Relaxed structures from a DFT study of a Si dangling bond (backed by three C) near the interface of SiO2 on the polar faces of 4H-SiC (model 3)

They can include metastable forms and reference structures, such as a clean host or a free molecule. Learned potentials proposed many of the starting structures, and made any amorphous part.

A reaction's end (C91H9O62Si119, charge -1), relaxed in HSE06:
281
Lattice="11.0972 0 0 -0.4268 11.089 0 -0.2774 0.1456 26.3739" pbc="T T T"
C 4.115 4.497 0.609
C 3.271 7.487 0.587
C 8.03 0.792 0.676
C 5.025 1.529 0.704
C 10.126 3.016 0.734
C 7.13 3.768 0.681
C 1.15 5.223 0.748
C 5.506 9.648 0.682
C 0.034 0.057 0.751
C 1.953 2.185 0.75
C 9.293 5.971 0.794
C 6.309 6.713 0.764
C 0.33 8.176 0.795
C 8.51 8.983 0.817
C 2.408 10.415 0.832
Si 3.71 2.753 1.243
Si 9.769 1.268 1.283
Si 6.733 2.03 1.315
Si 0.723 3.5 1.345
Si 8.845 4.247 1.327
Si 5.843 4.985 1.309
Si 2.861 5.743 1.27
Si 5.008 7.943 1.306
Si 4.183 10.887 1.287
Si -0.109 6.459 1.373
Si 8.026 7.208 1.353
Si 2.026 8.662 1.376
Si 10.227 9.449 1.413
Si 7.173 10.185 1.372
Si 1.623 0.547 1.625
C 9.727 1.278 3.2
C 6.725 2.023 3.199
C 3.719 2.763 3.164
C 0.744 3.501 3.231
C 8.852 4.239 3.215
C 5.856 4.982 3.193
C 2.882 5.733 3.176
C 8.014 7.219 3.232
C 5.006 7.944 3.197
C 7.164 10.164 3.239
C 4.166 10.89 3.197
C -0.1 6.462 3.251
C 2.038 8.668 3.258
C 10.175 9.428 3.284
C 1.612 0.545 3.412
Si 6.299 0.299 3.849
Si 8.437 2.512 3.839
Si 5.434 3.257 3.82
Si 2.456 4.004 3.83
Si 7.574 5.477 3.84
Si 4.581 6.218 3.833
Si 3.343 1.05 3.888
Si 0.309 1.795 3.909
Si 10.563 4.739 3.863
Si 1.608 6.947 3.873
Si 9.724 7.698 3.883
Si 6.721 8.434 3.851
Si 3.74 9.171 3.863
Si 0.766 9.887 3.948
Si 8.878 10.654 3.876
C 6.301 0.295 5.736
C 8.437 2.514 5.73
C 5.442 3.257 5.713
C 2.462 4.003 5.726
C 10.572 4.742 5.75
C 7.577 5.478 5.728
C 4.586 6.218 5.722
C 6.72 8.429 5.737
C 3.329 1.047 5.766
C 0.32 1.789 5.781
C 1.611 6.953 5.758
C 9.719 7.697 5.766
C 3.738 9.175 5.751
C 0.76 9.902 5.814
C 8.868 10.649 5.761
Si 6.723 2.023 6.349
Si 5.865 4.986 6.348
Si 1.611 0.554 6.405
Si 9.713 1.286 6.384
Si 3.741 2.776 6.367
Si 0.757 3.516 6.385
Si 8.864 4.246 6.357
Si 2.887 5.723 6.375
Si -0.096 6.467 6.391
Si 8.008 7.202 6.37
Si 5.013 7.938 6.371
Si 2.04 8.67 6.413
Si 10.143 9.416 6.417
Si 7.157 10.149 6.373
Si 4.171 10.895 6.383
C 9.717 1.282 8.249
C 6.722 2.019 8.223
C 3.734 2.774 8.241
C 8.873 4.251 8.23
C 5.863 4.986 8.224
C 8.015 7.205 8.244
C 1.607 0.555 8.289
C 0.763 3.515 8.263
C 2.884 5.726 8.255
C -0.089 6.478 8.271
C 5.01 7.935 8.25
C 2.035 8.675 8.293
C 10.145 9.421 8.297
C 7.159 10.14 8.252
C 4.163 10.892 8.257
Si 7.157 3.755 8.83
Si 10.99 0.059 8.932
Si 8.01 0.782 8.859
Si 5.004 1.538 8.867
Si 2.041 2.284 8.915
Si 10.147 3.005 8.871
Si 4.153 4.491 8.883
Si 1.181 5.241 8.911
Si 9.301 5.984 8.885
Si 6.309 6.714 8.866
Si 3.307 7.44 8.922
Si 8.446 8.915 8.929
Si 5.447 9.657 8.883
Si 2.457 10.403 8.916
Si 0.328 8.197 8.954
C 8.004 0.77 10.723
C 4.995 1.536 10.742
C 10.149 2.995 10.74
C 7.162 3.757 10.685
C 6.318 6.718 10.729
C -0.115 0.067 10.826
C 2.047 2.29 10.814
C 4.145 4.491 10.766
C 1.176 5.245 10.794
C 9.32 5.989 10.758
C 3.297 7.436 10.822
C 8.456 8.905 10.83
C 5.443 9.651 10.76
C 2.454 10.408 10.801
C 0.335 8.214 10.861
Si 6.724 2.024 11.27
Si 8.883 4.255 11.3
Si 5.874 4.992 11.292
Si 1.602 0.561 11.431
Si 9.671 1.295 11.42
Si 0.741 3.523 11.399
Si 5.025 7.917 11.383
Si 7.159 10.136 11.383
Si 4.171 10.892 11.382
Si 3.762 2.782 11.459
Si 2.868 5.704 11.465
Si -0.091 6.487 11.487
Si 8.032 7.16 11.46
Si 2.043 8.699 11.49
Si 10.146 9.433 11.545
C 6.718 2.003 13.074
C 8.91 4.266 13.114
C 5.854 4.992 13.102
C 1.611 0.599 13.309
C 9.609 1.316 13.34
C 0.712 3.523 13.272
C 5.026 7.888 13.253
C 7.142 10.114 13.25
C 4.191 10.889 13.26
C 3.8 2.788 13.43
C 2.868 5.682 13.414
C -0.055 6.491 13.37
C 8.025 7.106 13.352
C 2.077 8.73 13.418
C 10.158 9.484 13.459
Si 6.328 0.336 13.753
Si 0.241 1.805 13.824
Si 8.286 2.672 13.836
Si 4.632 6.145 13.843
Si 6.754 8.343 13.826
Si 3.361 1.032 13.899
Si 5.655 3.311 13.866
Si 10.522 4.783 13.864
Si 7.541 5.292 13.851
Si 3.85 9.165 13.947
Si 2.391 3.924 14.013
Si 1.635 6.997 14.015
Si 8.791 10.662 13.977
Si 0.787 10 14.051
Si 9.719 7.687 14.271
C 7.164 3.745 15.075
O 6.435 0.565 15.37
O 0.104 1.878 15.438
O 3.429 0.858 15.524
O 10.223 4.778 15.499
O 4.843 5.935 15.459
O 6.691 8.264 15.451
O 2.061 3.649 15.649
O 4.219 9.155 15.58
O 8.448 10.711 15.61
O 1.823 7.194 15.653
O 1.021 10.263 15.697
H 7.172 3.742 16.159
Si 7.101 11.108 16.425
Si 1.025 2.667 16.495
Si 5.543 8.753 16.465
Si 2.398 0.185 16.57
Si 4.703 6.054 17.05
Si 10.524 4.896 17.072
Si 1.868 6.768 17.203
O 1.718 1.469 17.316
O 6.289 9.96 17.256
O 7.886 1.206 17.449
O 0.036 3.453 17.505
O 0.585 5.9 17.479
O 3.177 5.881 17.495
O 5.204 7.54 17.482
O 5.504 4.869 17.787
H 9.831 10.124 17.78
O 2.716 10.553 17.802
O 9.34 5.474 18.026
O 1.836 7.86 18.404
H 9.906 10.469 18.436
Si 7.596 1.666 18.94
O 7.033 3.177 19.004
Si 5.727 4.11 19.187
Si 9.641 6.268 19.427
O 10.529 7.639 19.439
Si 2.59 10.538 19.409
O 4.472 3.185 19.629
O 6.529 0.686 19.68
Si 0.929 8.217 19.704
O 8.989 1.597 19.769
O 1.18 9.826 19.844
O 3.846 9.628 19.907
O 8.191 6.688 19.991
O 3.074 0.942 20.061
O 5.996 5.225 20.324
O 10.414 5.181 20.369
O 5.895 7.878 20.505
Si 3.853 2.186 20.752
Si 6.789 6.559 20.764
Si 4.789 8.941 21.022
O 1.384 7.623 21.158
Si 6.282 0.607 21.286
Si 9.055 1.678 21.372
O 5.031 1.549 21.665
O 5.59 10.166 21.739
O 2.931 3.053 21.752
O 9.445 3.165 21.815
Si 10.364 4.485 21.817
O 10.115 0.639 22
O 7.605 1.241 21.971
O 3.832 8.134 22.034
O 2.809 5.702 22.097
O 7.126 6.382 22.344
Si 2.488 7.281 22.287
O 0.707 4.147 22.436
Si 2.307 4.258 22.619
O 9.641 5.521 22.804
O 8.764 9.628 23.275
Si 8.25 5.988 23.422
Si 9.501 11.059 23.45
O 2.039 7.602 23.85
O -0.128 11.05 24.121
O 2.708 4.191 24.204
O 8.664 7.27 24.294
Si 8.07 8.735 24.431
O 9.018 0.82 24.467
O 7.735 4.925 24.494
O 6.465 8.633 24.535
O 5.267 4.112 24.623
O 7.151 2.436 24.674
O 3.974 9.105 24.693
O 5.953 11.111 24.682
O 4.081 6.398 24.768
Si 3.912 4.817 25.116
Si 3.178 7.728 25.052
Si 7.589 0.995 25.201
Si 6.75 3.878 25.205
Si 5.391 9.678 25.205
Si 0.819 0.403 25.574
O 1.361 1.973 25.724
O 8.555 9.411 25.807
O 1.741 10.562 25.799
H 4.755 1.657 25.981
H 9.883 3.184 26.011
H 0.818 5.361 26.025
H 6.051 6.859 26.044
H 9.046 6.135 26.079
H 0.051 8.333 26.072
